Formula, Space group, Case, Theory, Density of states within about 0.4 eV of the Fermi energy [states/eV per atom]
hexagonal CoNiAl6, P-6m2, "Pt_Ni, 1 in 4", r²SCAN, 0.305